Computed values

rev-vdW-DF2 predicts that the reaction HCOOH* → CHOH* + O* on Ru(10-15) (remark: not checked against measurements) has a reaction energy relative to isolated adsorbed species, without coadsorbate interactions of -0.59 eV.
r2SCAN on HSE06 geometries gives a monovacancy next to substitutional In in Si (silicon) (-2 charge state, S = 1/2, approximate C2h symmetry) a total net spin on indium atoms of -0.01 electrons and a total net spin on silicon atoms of 1.01 electrons.